Crystal, Symmetry, Theory, Energy above hull [meV/atom], Cohesive energy [eV/atom], Density [g/cm³], Formation energy with spin-orbit coupling [eV/atom]
AgHg2PaI6, P-3m1, r²SCAN+rVV10, 54, 2.65, 6.21, -0.612